Q: What does r²SCAN give for Y3Mg2VS8 in No. 166?
A: The rms displacement along one axis at 0 K (Y) is 0.042 Å, the rms displacement along one axis at 0 K (Mg) is 0.059 Å, the rms displacement along one axis at 0 K (V) is 0.047 Å and the rms displacement along one axis at 0 K (S) is 0.052 Å.

Task: estimate the r2SCAN+rVV10 result for Ag(NO3)2 in No. 15 (remark: has imaginary modes; without LO-TO splitting).
Answer: highest zone-center phonon frequency 1549 cm-1